DFT results

formula	symmetry	theory	reflectivity (450 nm) [%]	reflectivity (550 nm) [%]	reflectivity (633 nm) [%]	reflectivity (650 nm) [%]
Hf5Bi	Cmmm	r2SCAN meta-GGA	49	49	54	54
Mg2Co3P	R-3m	r2SCAN meta-GGA	52	60	63	63
Ca3PdSn5	P-62m	r2SCAN meta-GGA	56	55	53	53
SmAsS	Pnma	r2SCAN meta-GGA	36	44	45	44
Y3Rh4As4	Immm	r2SCAN meta-GGA	46	47	46	46
CaYAu5Ga2	P4/mmm	r2SCAN meta-GGA	63	63	62	62
TaNbAl6	P4/mmm	r2SCAN meta-GGA	55	52	55	55
D03 Ni3Sn	-	r2SCAN meta-GGA	40	49	54	54
Y4RuGe8	Pmm2	r2SCAN meta-GGA	44	44	49	50
CsPdSe	C2/m	r2SCAN+rVV10	16	18	33	35
Sr2Rh3Ga	R-3m	r2SCAN meta-GGA	51	60	58	58
LiGdPt4	F-43m	r2SCAN meta-GGA	53	66	63	63
In2Ga7	P-31m	r2SCAN meta-GGA	85	82	77	76
ErV6Sn6	P6/mmm	r2SCAN meta-GGA	42	45	47	48
HfNb2Mo2	Cmcm	r2SCAN meta-GGA	53	57	60	60
LaPd3Au2	P6/mmm	r2SCAN meta-GGA	55	57	59	59
Sr2Pt3AuBi4	P-4m2	r2SCAN+rVV10	43	50	56	56
TaCrCo	Imma	r2SCAN meta-GGA	59	60	61	61
SrAuIn5	P4/mmm	r2SCAN meta-GGA	69	72	74	74
CuGaAl	P4_2/mmc	r2SCAN meta-GGA	71	61	47	45
CaNi2SiP	P4/nmm	r2SCAN meta-GGA	39	51	55	56
YZnGa2	Cmcm	r2SCAN meta-GGA	57	58	57	57
V4Mn5Si	P4/mmm	r2SCAN meta-GGA	48	48	51	51
Ca2Pt3Ge	R-3m	r2SCAN meta-GGA	59	62	65	65